Calculated properties

At the PBE0-D3(BJ)/SMD//B3LYP-D4 with no outer waters level, the aqueous conversion of [Mn(C6H5O7)(OH)(H2O)4]²⁻ (distorted octahedral, sextet, ligand bound by 1 carboxyl O, protonated at alcohol O) to [Mn(C6H5O7)(OH)]²⁻ (tetrahedral, sextet, ligand bound by 1 alcohol OH and 2 carboxyl O, protonated at coordinated alcohol O) (balanced by liquid water; ligand, in any protonation state: citrate) (remark: not checked against measurements) shows a ΔG⦵ at 25 °C of -37.6 kJ mol⁻¹. According to r2SCAN-D4/SMD//B3LYP-D4 with no outer waters, the aqueous conversion of [TaO(C3H2O4)(OH)3]²⁻ (distorted octahedral, singlet, ligand bound by 2 carboxyl O) to [Ta(C3H2O4)(OH)5]²⁻ (octahedral, singlet, ligand bound by 1 carboxyl O) (balanced by liquid water; ligand, in any protonation state: malonate) (remark: not checked against measurements) has a ΔG⦵ at 25 °C of 22.1 kJ mol⁻¹. According to LC-ωPBE-D3(BJ)/SMD//B3LYP-D4 with no outer waters, the aqueous conversion of [Fe(C6H9N3O2)(OH)(H2O)3]²⁺ (octahedral, sextet, ligand bound by 1 carboxyl O and 1 ring N, protonated at amine N and ring N) to [Fe(C6H10N3O2)(OH)2(H2O)3]²⁺ (octahedral, sextet, ligand bound by 1 carboxyl O, protonated at amine N and ring N ×2) (balanced by liquid water; ligand, in any protonation state: L-histidinate) (remark: not checked against measurements) has a ΔG⦵ at 25 °C of 6.2 kJ mol⁻¹. At the PBE0-D3(BJ)/SMD//B3LYP-D4 with no outer waters level, the aqueous conversion of [Sb(C4H4O6)(OH)4]⁻ (octahedral, singlet, ligand bound by 1 alcohol O and 1 carboxyl O, protonated at alcohol O and carboxyl O) to [Sb(C4H3O6)(OH)3]⁻ (octahedral, singlet, ligand bound by 1 alcohol O and 2 carboxyl O, protonated at alcohol O) (balanced by liquid water; ligand, in any protonation state: L-tartrate) (remark: not checked against measurements) shows a ΔG⦵ at 25 °C of -2.4 kJ mol⁻¹. According to ωB97M-V/SMD//B3LYP-D4 with no outer waters, the aqueous conversion of [Cu(C6H6NO6)(H2O)2]⁻ (octahedral, doublet, ligand bound by 1 amine N and 3 carboxyl O) to [Cu(C6H6NO6)(H2O)2]⁻ (square pyramidal, doublet, ligand bound by 1 amine N and 2 carboxyl O) (ligand, in any protonation state: nitrilotriacetate) (remark: not checked against measurements) has a ΔG⦵ at 25 °C of 16.9 kJ mol⁻¹. According to PBE0-D3(BJ)/SMD//B3LYP-D4 with no outer waters, the aqueous conversion of [Ni(C6H18N4)(H2O)2]²⁺ (octahedral, triplet, ligand bound by 4 amine N) to [Ni(C6H18N4)(H2O)]²⁺ (square pyramidal, triplet, ligand bound by 4 amine N) (balanced by liquid water; ligand, in any protonation state: triethylenetetramine) (remark: not checked against measurements) has a ΔG⦵ at 25 °C of 4.7 kJ mol⁻¹. According to r2SCAN-D4/SMD//B3LYP-D4 with no outer waters, the aqueous conversion of [Hg(SO4)2(H2O)4]²⁻ (octahedral, singlet, ligand bound by 2 sulfuryl O) to [Hg(SO4)2(H2O)2]²⁻ (seesaw, singlet, ligand bound by 2 sulfuryl O) (balanced by liquid water; ligand, in any protonation state: sulfate) (remark: not checked against measurements) has a ΔG⦵ at 25 °C of -6.8 kJ mol⁻¹. According to r2SCAN-D4/SMD//B3LYP-D4 with no outer waters, the aqueous conversion of [NbO(H3SiO4)2(OH)(H2O)2] (distorted octahedral, singlet, ligand bound by 2 O, protonated at O ×6) to [NbO(H3SiO4)2(OH)(H2O)] (octahedral, singlet, ligand bound by 2 O and 1 OH, protonated at O ×5 and coordinated O) (balanced by liquid water; ligand, in any protonation state: silicate) (remark: not checked against measurements) has a ΔG⦵ at 25 °C of 18.5 kJ mol⁻¹. At the LC-ωPBE-D3(BJ)/SMD//B3LYP-D4 with no outer waters level, the aqueous conversion of [Cd(C4H4O6)(OH)(H2O)2]⁻ (distorted octahedral, singlet, ligand bound by 2 alcohol OH and 1 carboxyl O, protonated at coordinated alcohol O ×2) to [Cd(C4H3O6)(H2O)4]⁻ (trigonal prismatic, singlet, ligand bound by 1 alcohol O and 1 carboxyl O, protonated at alcohol O) (balanced by liquid water; ligand, in any protonation state: L-tartrate) (remark: not checked against measurements) shows a ΔG⦵ at 25 °C of 12.8 kJ mol⁻¹. According to LC-ωPBE-D3(BJ)/SMD//B3LYP-D4 with no outer waters, the aqueous conversion of [Ce(C6H6NO6)(H2O)5] (distorted capped square antiprismatic, doublet, ligand bound by 1 amine N and 3 carboxyl O) to [Ce(C6H6NO6)(H2O)4] (dodecahedral, doublet, ligand bound by 1 amine N and 3 carboxyl O) (balanced by liquid water; ligand, in any protonation state: nitrilotriacetate) (remark: not checked against measurements) has a ΔG⦵ at 25 °C of -6.4 kJ mol⁻¹. At the r2SCAN-D4/SMD//B3LYP-D4 with no outer waters level, the aqueous conversion of [WCl(OH)4(H2O)]⁻ (octahedral, triplet) to [WCl(OH)4]⁻ (trigonal bipyramidal, triplet) (H₂O(l) used to balance the equation) (remark: not checked against measurements) shows a ΔG⦵ at 25 °C of -1.9 kJ mol⁻¹. According to LC-ωPBE-D3(BJ)/SMD//B3LYP-D4 with no outer waters, the aqueous conversion of [Ce(C4H5O6)(H2O)6]²⁺ (square antiprismatic, doublet, ligand bound by 1 alcohol OH and 1 carboxyl O, protonated at alcohol O, carboxyl O and coordinated alcohol O) to [Ce(C4H5O6)(H2O)6]²⁺ (capped square antiprismatic, doublet, ligand bound by 2 alcohol OH and 1 carboxyl O, protonated at carboxyl O and coordinated alcohol O ×2) (ligand, in any protonation state: L-tartrate) (remark: not checked against measurements) has a ΔG⦵ at 25 °C of 7.7 kJ mol⁻¹. At the ωB97M-V/SMD//B3LYP-D4 with 12 explicit outer waters and a learned potential's vibrations level, the aqueous conversion of [Hg(NO3)(OH)(H2O)3] (square pyramidal, singlet, ligand bound by 1 O) to [Hg(NO3)(OH)(H2O)2] (seesaw, singlet, ligand bound by 1 O) (balanced by liquid water; ligand, in any protonation state: nitrate) (remark: not checked against measurements; unsure by about 10 kJ/mol) shows a ΔG⦵ at 25 °C of 11.0 kJ mol⁻¹. At the ωB97M-V/SMD//B3LYP-D4 with no outer waters level, the aqueous conversion of [Ce(C2H4NO2)2(OH)(H2O)3] (dodecahedral, doublet, ligand bound by 2 amine N and 2 carboxyl O) to [Ce(C2H4NO2)2(OH)(H2O)2] (pentagonal bipyramidal, doublet, ligand bound by 2 amine N and 2 carboxyl O) (balanced by liquid water; ligand, in any protonation state: glycinate) (remark: not checked against measurements) shows a ΔG⦵ at 25 °C of -5.4 kJ mol⁻¹. At the r2SCAN-D4/SMD//B3LYP-D4 with no outer waters level, the aqueous conversion of [Mg(C2H5O7P2)(H2O)4]⁻ (octahedral, singlet, ligand bound by 2 phosphoryl O, protonated at alcohol O and phosphoryl O) to [Mg(C2H5O7P2)(H2O)4]⁻ (octahedral, singlet, ligand bound by 1 alcohol OH and 1 phosphoryl O, protonated at coordinated alcohol O and phosphoryl O) (ligand, in any protonation state: 1-hydroxyethane-1,1-diphosphonate) (remark: not checked against measurements) shows a ΔG⦵ at 25 °C of 8.8 kJ mol⁻¹. At the ωB97M-V/SMD//B3LYP-D4 with 12 explicit outer waters and a learned potential's vibrations level, the aqueous conversion of [Cr(CH3N5)(OH)2(H2O)3]⁺ (octahedral, quartet, ligand bound by 1 ring N, protonated at ring N) to [Cr(CH2N5)(OH)(H2O)4]⁺ (octahedral, quartet, ligand bound by 1 ring N) (balanced by liquid water; ligand, in any protonation state: 5-aminotetrazolate) (remark: not checked against measurements; unsure by about 10 kJ/mol) shows a ΔG⦵ at 25 °C of 7.0 kJ mol⁻¹. At the PBE0-D3(BJ)/SMD//B3LYP-D4 with no outer waters level, the aqueous conversion of [ReO3(H2PO4)(H2O)2] (distorted octahedral, singlet, ligand bound by 1 phosphoryl O, protonated at phosphoryl O ×2) to [ReO3(H2PO4)(H2O)] (trigonal bipyramidal, singlet, ligand bound by 1 phosphoryl O, protonated at phosphoryl O ×2) (balanced by liquid water; ligand, in any protonation state: phosphate) (remark: not checked against measurements) shows a ΔG⦵ at 25 °C of 6.0 kJ mol⁻¹. At the PBE0-D3(BJ)/SMD//B3LYP-D4 with no outer waters level, the aqueous conversion of [Ce(NO3)(H2O)8]³⁺ (tricapped trigonal prismatic, singlet, ligand bound by 1 O) to [Ce(NO3)(H2O)6]³⁺ (dodecahedral, singlet, ligand bound by 2 O) (balanced by liquid water; ligand, in any protonation state: nitrate) (remark: not checked against measurements) shows a ΔG⦵ at 25 °C of -13.8 kJ mol⁻¹. At the r2SCAN-D4/SMD//B3LYP-D4 with no outer waters level, the aqueous conversion of [GeCl(OH)(H2O)2] (seesaw, singlet) to [GeCl(OH)] (bent, singlet) (balanced by liquid water) (remark: not checked against measurements) shows a ΔG⦵ at 25 °C of 5.7 kJ mol⁻¹. According to ωB97M-V/SMD//B3LYP-D4 with no outer waters, the aqueous conversion of [Ba(C5H7O2)(H2O)7]⁺ (distorted capped square antiprismatic, singlet, ligand bound by 2 carbonyl O) to [Ba(C5H7O2)(H2O)5]⁺ (pentagonal bipyramidal, singlet, ligand bound by 2 carbonyl O) (balanced by liquid water; ligand, in any protonation state: acetylacetonate) (remark: not checked against measurements) has a ΔG⦵ at 25 °C of -5.5 kJ mol⁻¹. At the PBE0-D3(BJ)/SMD//B3LYP-D4 with no outer waters level, the aqueous conversion of [Sr(C2H4NO2)(OH)(H2O)6] (distorted dodecahedral, singlet, ligand bound by 1 carboxyl O) to [Sr(C2H4NO2)(OH)(H2O)4] (octahedral, singlet, ligand bound by 1 carboxyl O) (balanced by liquid water; ligand, in any protonation state: glycinate) (remark: not checked against measurements) shows a ΔG⦵ at 25 °C of 4.9 kJ mol⁻¹. According to LC-ωPBE-D3(BJ)/SMD//B3LYP-D4 with no outer waters, the aqueous conversion of [Hg(C2HO4)(H2O)5]⁺ (octahedral, singlet, ligand bound by 1 carboxyl O, protonated at carboxyl O) to [Hg(C2HO4)(H2O)4]⁺ (trigonal bipyramidal, singlet, ligand bound by 1 carboxyl O, protonated at carboxyl O) (balanced by liquid water; ligand, in any protonation state: oxalate) (remark: not checked against measurements) has a ΔG⦵ at 25 °C of 6.9 kJ mol⁻¹. At the LC-ωPBE-D3(BJ)/SMD//B3LYP-D4 with no outer waters level, the aqueous conversion of [Ta(C6H4O2)2(OH)2]⁻ (distorted octahedral, singlet, ligand bound by 4 phenolic O) to [Ta(C6H4O2)(C6H5O2)(OH)3]⁻ (octahedral, singlet, ligand bound by 3 phenolic O, protonated at phenolic O) (balanced by liquid water; ligand, in any protonation state: catecholate) (remark: not checked against measurements) shows a ΔG⦵ at 25 °C of 26.6 kJ mol⁻¹. At the ωB97M-V/SMD//B3LYP-D4 with no outer waters level, the aqueous conversion of [Y(C2H4O7P2)(H2O)4]⁻ (capped trigonal prismatic, singlet, ligand bound by 3 phosphoryl O, protonated at alcohol O) to [Y(C2H5O7P2)(OH)(H2O)5]⁻ (square antiprismatic, singlet, ligand bound by 2 phosphoryl O, protonated at alcohol O and phosphoryl O) (balanced by liquid water; ligand, in any protonation state: 1-hydroxyethane-1,1-diphosphonate) (remark: not checked against measurements) shows a ΔG⦵ at 25 °C of 31.4 kJ mol⁻¹. At the ωB97M-V/SMD//B3LYP-D4 with 12 explicit outer waters and a learned potential's vibrations level, the aqueous conversion of [In(C2H3N3)2(OH)(H2O)3]²⁺ (octahedral, singlet, ligand bound by 2 ring N, protonated at ring N ×2) to [In(C2H3N3)2(OH)(H2O)4]²⁺ (pentagonal bipyramidal, singlet, ligand bound by 2 ring N, protonated at ring N ×2) (balanced by liquid water; ligand, in any protonation state: 1,2,4-triazole) (remark: not checked against measurements; unsure by about 10 kJ/mol) shows a ΔG⦵ at 25 °C of 8.0 kJ mol⁻¹. At the ωB97M-V/SMD//B3LYP-D4 with no outer waters level, the aqueous conversion of [VO(C6H4O2)(H2O)3] (distorted octahedral, doublet, ligand bound by 2 phenolic O) to [VO(C6H4O2)(H2O)2] (square pyramidal, doublet, ligand bound by 2 phenolic O) (balanced by liquid water; ligand, in any protonation state: catecholate) (remark: not checked against measurements) shows a ΔG⦵ at 25 °C of -4.2 kJ mol⁻¹.